Simulation summary

Formula	Symmetry	System	Theory	Remark	Result
TiSnS4	-	sheet, +1.5% biaxial strain in its plane	MACE-MPA-0 (machine-learned potential)	-	E_strained − E_unstrained 4.162 meV/atom; average in-plane stress σ_2D (+ tensile, − compressive) 1.147 N/m
InGaN2	Cm	-1.5% uniaxial deformation along [100]	GFN1-xTB (tight binding)	-	E_strained − E_unstrained 1.152 meV/atom; stress along the uniaxial loading direction (positive for tension) -1.522 GPa
Co2Al5	P63/mmc	+2.4% biaxial strain in the (0001) plane	PET-MAD-S 1.6 (machine-learned potential)	-	E_strained − E_unstrained 11.78 meV/atom; ⟨σ_∥⟩ (tension positive) 5.623 GPa
Ge2SiC	Pmm2	-1% uniaxial deformation along [010]	PET-MAD-S 1.6 (machine-learned potential)	doubtful: it relaxed to a cell whose proportions differ from the given one's by over 8%	E_strained − E_unstrained 0.643 meV/atom; stress along the uniaxial loading direction (positive for tension) -1.399 GPa
tantalum metal	Im-3m	+2.4% uniaxial deformation along [110]	EAM (force field)	-	E_strained − E_unstrained 6.563 meV/atom; stress along the uniaxial loading direction (positive for tension) 5.038 GPa
Si3C5	P-43m	biaxially strained by -2.25% in the (001) plane, cell otherwise fixed	WC	-	E_strained − E_unstrained 20.20 meV/atom; ⟨σ_∥⟩ (tension positive) -15.06 GPa
ZnSnO3	R3c	+1.5% uniaxial strain along [0001], other dimensions held	PET-OMAD-S (machine-learned potential)	-	E_strained − E_unstrained 1.876 meV/atom; stress along the uniaxial loading direction (positive for tension) 3.514 GPa
ZrPtSe2Te2	-	sheet, +1.5% in-plane biaxial strain	DFT-r2SCAN	-	E_strained − E_unstrained 4.275 meV/atom; average in-plane stress σ_2D (+ tensile, − compressive) 1.099 N/m
Sn2GeSi2	R3m	-1% equibiaxial strain in (0001)	GFN1-xTB (tight binding)	-	E_strained − E_unstrained 1.938 meV/atom; ⟨σ_∥⟩ (tension positive) -1.143 GPa
Pd2Ni2GeSi3	Pm	under uniaxial strain of +1.5% in the [001] direction, other dimensions fixed	MACE-MPA-0 (machine-learned potential)	-	E_strained − E_unstrained 2.082 meV/atom; stress along the uniaxial loading direction (positive for tension) 3.159 GPa
Pt2Ni2GeSi3	Pm	+1% uniaxial deformation along [010]	PET-OMat-S (machine-learned potential)	-	E_strained − E_unstrained 0.251 meV/atom; stress along the uniaxial loading direction (positive for tension) 0.693 GPa
PbCdSn2S4	C2/m	-2.25% biaxial strain in the (100) plane, other dimensions held	DFT (LDA)	-	E_strained − E_unstrained 11.10 meV/atom; ⟨σ_∥⟩ (tension positive) -3.686 GPa
Hf3NbO8	I-42m	-1% uniaxial deformation along [001]	DFT-PBE	-	E_strained − E_unstrained 1.089 meV/atom; stress along the uniaxial loading direction (positive for tension) -2.675 GPa
tin(IV) sulfide	-	sheet, +1.6% uniaxial strain along the shortest lattice vector, other dimensions fixed	DFT-PBEsol	-	E_strained − E_unstrained 1.931 meV/atom; uniaxial stress as force per unit width (positive for tension) 1.132 N/m
InGaO3	R32	-1% equibiaxial strain in (0001)	PET-MAD-S 1.6 (machine-learned potential)	-	E_strained − E_unstrained 2.838 meV/atom; ⟨σ_∥⟩ (tension positive) -4.129 GPa
vanadium dioxide(R)	-	under uniaxial strain of +2.4% in the [001] direction, other dimensions fixed	SevenNet-0 (machine-learned potential)	-	E_strained − E_unstrained 6.304 meV/atom; stress along the uniaxial loading direction (positive for tension) 5.757 GPa